Simulation summary

The recoil ejection of GeH2 from the surface of Si0.5Ge0.5(100)-(2×1), with one H on each dimer atom, then modified (added HF: 1.6 per nm²) (kick along the outward normal to the group GeH2 as a whole, which has 1 Ge-Ge and 1 Ge-Si bonds to the surface and whose Ge lies 1.34 Å below the highest atom, 1.22 nm² cell at 0 K, one trajectory after a recoil of 5.498 eV) was studied in r²SCAN molecular dynamics, where its force pulling the GeH₂ fragment back toward the surface at 14.8 fs equals 2.69 eV/Å, its force pulling the GeH₂ fragment back toward the surface at 29.8 fs equals 3.20 eV/Å, its force pulling the GeH₂ fragment back toward the surface at 49.3 fs equals 2.92 eV/Å, its force pulling the GeH₂ fragment back toward the surface at 80.8 fs equals 1.13 eV/Å and its force pulling the GeH₂ fragment back toward the surface at 131.8 fs equals 0.47 eV/Å.